Computed values

At the WC level, the HfMg3Pd4(110) surface in P4/mmm (4.6 Å thick film) shows a DOS near E_F (about ±0.2 eV) of 0.497 states/eV per atom.
At the GGA-PBEsol level, CMoV in P3m1 shows an E_form of -0.38 eV/atom.
According to r2SCAN+D3(BJ), a sheet of NbS8W3 in Pm (1L) has a DOS near E_F (about ±0.2 eV) of 0.265 states/eV per atom.
According to r²SCAN, a neutral Mg-site vacancy in Au4Mg2SrY in R-3m (32 atoms per supercell) has a mean outward displacement of first-shell atoms from the defect site of -0.018 Å.